Simulation summary

HSE06-D3(BJ)//r2SCAN+rVV10 gives the reaction Ga* + F* + H(Me2amd)(g) → Ga(Me2amd)* + HF(g) (Me2amd = N,N'-dimethylacetamidinate) at a top Ga atom (originally bonded to 3 F and 2 O) on fluorinated β-Ga2O3(010) with 11.6×10¹⁴ F/cm² (1.37 nm² cell) (remark: not checked against measurements; the surface is metastable, as it has a lower form) a reaction energy of the ligand's uptake of -1.44 eV.

transition-state theory on optB88-vdW//r2SCAN+rVV10 gives HfCl4 adsorbed on a full inhibitor layer of thiophene (bound by thiophene → C4H4S*; 2.5 per nm²), less one molecule per cell, on bare Ru(0001) (1.57 nm² cell, gas at 10 Pa) (remark: not checked against measurements; with estimated vibrations) a log10 of the equilibrium fractional coverage by the intact molecule, ignoring reactions (250 °C) of -0.6.